reaction Al(C2H5)2(Cp)* → Al(C2H5)(Cp)* + C2H5* on Al-terminated θ-CuAl2(001) / harmonic transition-state theory on rev-vdW-DF2 (remark: this method missed its lab check on barriers; an adsorbate's ring lies on the surface, and has nearly left its metal) / log10 of the forward rate constant in s⁻¹ at 200 °C: 10.2 / log10 of the forward rate constant in s⁻¹ at 300 °C: 10.7 / log10 of the forward rate constant in s⁻¹ at 400 °C: 11.1
the reaction Ru(CO)3* → Ru(CO)2* + CO* on Al/Ru-terminated RuAl(110) / harmonic transition-state theory on r²SCAN+rVV10//rev-vdW-DF2 (remark: the same calculation in rev-vdW-DF2 missed its lab check on barriers; the slab's lower magnetic state isn't used) / log10 of the forward rate constant in s⁻¹ at 200 °C: 11.8 / log10 of the forward rate constant in s⁻¹ at 300 °C: 12.0 / log10 of the forward rate constant in s⁻¹ at 400 °C: 12.1 / log10 of the reverse rate constant in s⁻¹ at 300 °C, per site at unit coverages: 10.2
reaction MoOCl4* + Al* → MoOCl3* + AlCl* on Mo(321) precovered with 5.4 Al per nm², 1.11 nm² cell / harmonic transition-state theory on rev-vdW-DF2 (remark: this method missed its lab check on clean surfaces' barriers; an adsorbed state may be short-lived; it may split as it lands; only an estimate, as no saddle converged; may be too fast, as any rise to the separated fragments isn't counted) / log10 of the forward rate constant in s⁻¹ at 200 °C, per site at unit coverages: 8.1 / log10 of the forward rate constant in s⁻¹ at 300 °C, per site at unit coverages: 8.9 / log10 of the forward rate constant in s⁻¹ at 400 °C, per site at unit coverages: 9.5
transfer of a 1,3-cyclohexadiene ligand from adsorbed RhO(chd) to the Rh(211) surface to leave adsorbed RhO, chd: 1,3-cyclohexadiene / harmonic transition-state theory on r²SCAN+rVV10//rev-vdW-DF2 (remark: the same calculation in rev-vdW-DF2 missed its lab check on barriers; an adsorbate's ring lies on the surface, and has nearly left its metal; the barrier may be too low, as DFT didn't follow the whole path; the slab's lower magnetic state isn't used) / log10 of the forward rate constant in s⁻¹ at 200 °C: 11.1 / log10 of the forward rate constant in s⁻¹ at 300 °C: 11.4 / log10 of the forward rate constant in s⁻¹ at 400 °C: 11.5